Formula, Symmetry, System, Theory, Remark, Formation energy E_f [eV]
Mo2SBr2, Cmcm, "neutral Mo interstitial, 30-atom cell, from the pure elements", PET-OMat-S (machine-learned potential), doubtful: it includes the strain energy of another functional's geometry, 3.3
MgO, -, "neutral Mg vacancy (VMg), 32-atom cell, O-rich growth conditions", SevenNet-0 (machine-learned potential), -, 2.5
antifluorite K2PtCl6, -, "neutral Pt vacancy (VPt), supercell size: 36 atoms, reference: pure elements", MACE-MPA-0 (machine-learned potential), -, 6.2
Cd2SnGeO6, R3, "neutral Ge vacancy, 40-atom cell, from the pure elements", r2SCAN, -, 12.1
Si9C, R3m, "neutral Si vacancy (site 6 of 9), 40-atom cell, C-rich", r2SCAN, -, 3.2
ScNbInC, P-6m2, "neutral In vacancy (next to 6 In and 6 Sc), 32-atom cell, from the pure elements", PBEsol, -, 1.7
ordered SbTe0.5Se0.5, P3m1, "neutral O interstitial (O_i), supercell size: 36 atoms, reference: pure elements", PBE+D3(BJ), doubtful, -0.5
tetragonal GeO2, -, "neutral Ge vacancy (VGe), 24-atom cell, Ge-rich growth conditions", TPSS, doubtful: it includes the strain energy of another functional's geometry, 11.6
HfGeTe4, Cmc2_1, "neutral Te vacancy (VTe) (site 2 of 4), supercell size: 36 atoms, reference: pure elements", MACE-MPA-0+D3(BJ) (machine-learned potential), -, 0.9
SrCd, Pm-3m, "neutral N interstitial (N_i), 32-atom cell, Sr-rich growth conditions", PBEsol, -, -0.3
ordered ZnS0.5Te0.5, R3m, "neutral Zn antisite on the Te site (ZnTe), supercell size: 28 atoms, reference: pure elements", PBE, -, 2.6
MgZn2O3, P3m1, "neutral O vacancy (VO) (site 2 of 6), supercell size: 36 atoms, reference: pure elements", MACE-MPA-0 (machine-learned potential), -, 4.9
SnPb5S4Se2, P2/m, "neutral Sn-on-Se antisite (site 1 of 2), 24-atom cell, from the pure elements", PET-MAD-S 1.6 (machine-learned potential), -, 2.5
WReO6, P4/mmm, "neutral Re vacancy (VRe), supercell size: 32 atoms, reference: pure elements", LDA, doubtful, 14.6
ReRuB4, P-6m2, "neutral Ru vacancy (VRu), supercell size: 24 atoms, reference: pure elements", PET-OMat-S (machine-learned potential), -, 3.8
Ta6C2N, P312, "neutral C vacancy (VC) (site 2 of 2), supercell size: 27 atoms, reference: pure elements", PET-OMAD-S (machine-learned potential), -, 2.6
ScCu2GaO4, P-3m1, "neutral Ga vacancy (VGa), supercell size: 32 atoms, reference: pure elements", r²SCAN+D3(BJ)-ATM, -, 7.0
ordered In0.4Ga0.6Sb, Cm, "neutral Sb vacancy (VSb) (site 1 of 5), supercell size: 30 atoms, reference: pure elements", PBEsol, doubtful: it relaxed to a cell whose proportions differ from the given one's by over 8%, 2.7
ordered Cd0.25Mg0.75S0.75Te0.25, P3m1, "neutral Cd antisite on the Mg site (CdMg) (next to 1 S and 3 Te), supercell size: 32 atoms, reference: pure elements", PET-MAD-S 1.6 (machine-learned potential), -, 1.3
ordered PbS0.5Se0.5, R-3m, "neutral S vacancy (VS), 28-atom supercell under +1.5% (0001) biaxial strain ({111} of the parent cubic lattice), pure-element chemical potentials", PBEsol, doubtful, 1.8
Se, P3_121, "neutral Se vacancy (VSe), supercell size: 27 atoms, reference: pure elements", SevenNet-l3i5+D3(BJ) (machine-learned potential), -, 0.9
MgCdGa4O8, F-43m, "neutral Cd-on-Ga antisite, 28-atom cell, from the pure elements", PBEsol, -, 4.1
PtPd5Si3, Amm2, "neutral Pd antisite on the Si site (PdSi) (next to 8 Pd and 1 Pt), supercell size: 36 atoms, reference: pure elements", PBEsol, -, 2.9
alpha-B, -, "neutral B vacancy (VB) (7-fold site), supercell size: 48 atoms, reference: pure elements", WC, doubtful: it includes the strain energy of another functional's geometry, 3.2
ordered Sn0.5Ge0.5, P3m1, "neutral Ge vacancy (VGe) (next to 3 Ge and 1 Sn), 32-atom cell, Sn-rich growth conditions", rev-vdW-DF2, -, 0.6
CuAu-type In0.5Ga0.5As, -, "neutral In antisite on the Ga site (InGa), supercell size: 32 atoms, reference: pure elements", MACE-MPA-0+D3(BJ) (machine-learned potential), -, 0.2
wurtzite SiC, -, "neutral C antisite on the Si site (CSi), 48-atom cell, C-rich growth conditions", PET-OMat-S (machine-learned potential), -, 2.9
m-HfO2, -, "neutral O vacancy (VO) (3-fold site), 24-atom cell, O-rich growth conditions", PBE, -, 6.5
Si2GeO6, C2, "neutral Cu interstitial (Cu_i), supercell size: 54 atoms, reference: pure elements", r2SCAN, doubtful, 4.6
ordered Sn2.5Ge0.5C2, Cm, "neutral C vacancy (VC) (site 4 of 4), supercell size: 30 atoms, reference: pure elements", r²SCAN+rVV10, -, -0.2
Ti3MoAl8, Imm2, "neutral C interstitial (C_i), supercell size: 24 atoms, reference: pure elements", vdW-DF-cx, doubtful: it includes the strain energy of another functional's geometry, 0.1
SnSi2Ge3, Cm, "neutral Sn antisite on the Si site (SnSi) (next to 2 Ge, 1 Si and 1 Sn), supercell size: 36 atoms, reference: pure elements", PBE, -, 0.2